Calculations on a (010)-oriented Al2Ge2O7 surface (space group P2_1/c) (slab thickness = 4.8 Å) with DFT-PBEsol yield an ionization potential of 7.6 eV. Calculations on a (110)-oriented Mg2V2O7 surface (space group C2/m) (slab thickness = 15.1 Å) with DFT (r2SCAN) yield an ionization potential of 7.8 eV. With DFT-PBEsol, we obtain for a (100)-oriented ordered Hg0.75Zn0.25Se surface (space group I-42m) (slab thickness = 6.0 Å) an ionization potential of 5.8 eV. Calculations on the (110) surface of CaPtAs (space group Pmc21) (3.9 Å film) with DFT (LDA) yield an ionization potential of 3.0 eV. With DFT (r2SCAN), we obtain for a two-dimensional (2D) nanosheet of ordered MoSe1.5Te0.5 (remark: doubtful) an ionization potential of 5.6 eV. With DFT (r2SCAN), we obtain for the (010) surface of SrTa2O6 (space group C2/m) (7.7 Å film) an ionization potential of 6.6 eV. Calculations on a (100)-oriented ordered Hg0.2Zn0.8Te surface (space group Imm2) (slab thickness = 8.7 Å) with DFT (LDA) yield an ionization potential of 5.3 eV. With DFT (r2SCAN), we obtain for a (100)-oriented Fr2SnI4 surface (space group I4/mmm) (slab thickness = 12.3 Å) an ionization potential of 4.8 eV. With HISS, we obtain for tungsten-site bismuth (BiW) (next to 5 S and 1 Te) in a sheet of ordered WS1.5Te0.5 (1 out of 12) (remark: doubtful) an ionization potential of 6.1 eV. With DFT (r2SCAN), we obtain for a (100)-oriented Fr2MoOCl5 surface (space group I4mm) (slab thickness = 14.5 Å) an ionization potential of 5.9 eV. Calculations on a (100)-oriented K4AgCl5 surface (space group I4) (slab thickness = 14.3 Å) with HLE17 yield an ionization potential of 7.0 eV. With hybrid DFT (HSE06), we obtain for the (100) surface of RbICl (space group P-1) (13.7 Å film) an ionization potential of 6.0 eV. Calculations on a (100)-oriented SnPtO4 surface (space group Cmmm) (slab thickness = 16.3 Å) with HSEsol yield an ionization potential of 8.1 eV. Calculations on a two-dimensional (2D) nanosheet of ordered PtS0.5Te1.5 (space group C2/m) (2 ML) with r2SCAN-L yield an ionization potential of 4.6 eV. Calculations on a slab model of the (110) surface of TaOsSb (approximately 13 Å thick, indexed in the unit cell of the ordered structure) with MGGAC yield an ionization potential of 4.4 eV. With r2SCAN+rVV10, we obtain for a (11-20)-oriented RbLiRhF6 surface (space group P312) (slab thickness = 5.3 Å) an ionization potential of 7.3 eV. With HSEsol, we obtain for a (111)-oriented Cs2PoI6 surface (space group Fm-3m) (slab thickness = 13.5 Å) an ionization potential of 6.5 eV. Calculations on a (100)-oriented Tl2ZnF4 surface (space group I4/mmm) (slab thickness = 6.2 Å) with hybrid DFT (HSE06) yield an ionization potential of 6.7 eV. With TM, we obtain for a two-dimensional (2D) nanosheet of SrInBF6 (space group P1) (1 layer thick) (remark: doubtful) an ionization potential of 7.0 eV. Calculations on a (010)-oriented Mg5CdS6 surface (space group C2/m) (slab thickness = 16.6 Å) with DFT (LDA) yield an ionization potential of 5.1 eV. With TM, we obtain for a two-dimensional (2D) nanosheet of Sn2Mo2S5Se3 (space group Cm) (1 layer thick) (remark: doubtful) an ionization potential of 5.5 eV. Calculations on a two-dimensional (2D) nanosheet of ZrPt2S6 (space group C2/m) (2 ML) with vdW-DF3-opt2 (remark: doubtful: the cells may differ in a second way, such as a distortion that only some of them made, so their differences needn't come from the stated change) yield an ionization potential of 6.2 eV. With DFT (LDA), we obtain for a sheet of ZrSe2I2 an ionization potential of 6.0 eV. Calculations on the (11-20) surface of Sc2CS (space group P63/mmc) (3.4 Å film) with N12 yield an ionization potential of 4.0 eV. With DFT (r2SCAN), we obtain for a (110)-oriented SrMoF6 surface (space group I4/m) (slab thickness = 8.7 Å) an ionization potential of 5.4 eV. Calculations on a neutral sulfur antisite on the selenium site (SSe) in a sheet of Hf3S3Se2Te (calculated in a cell of 36 atoms) with DFT-PBEsol yield an ionization potential of 5.4 eV. Calculations on a (010)-oriented BaAg2GeS4 surface (space group I222) (slab thickness = 10.3 Å) with DFT (r2SCAN) yield an ionization potential of 5.4 eV. Calculations on a two-dimensional (2D) nanosheet of MgMn2O8 (space group P-3m1) (2 ML) with HSE06+D3 yield an ionization potential of 9.4 eV. Calculations on the (110) surface of NiMoO4 (space group Cmcm) (14.1 Å film) with r2SCAN+rVV10 (remark: doubtful) yield an ionization potential of 5.7 eV. Calculations on a (100)-oriented YSc2N3 surface (space group Pmmn) (slab thickness = 8.1 Å) with DFT (r2SCAN) yield an ionization potential of 2.8 eV. With HSE06+D3(BJ), we obtain for a two-dimensional (2D) nanosheet of TiGeTe6 (space group C2/m) (1 layer thick) an ionization potential of 5.0 eV. With DFT (r2SCAN), we obtain for a (010)-oriented NiWO4 surface (space group P2_1/c) (slab thickness = 7.0 Å) an ionization potential of 7.4 eV.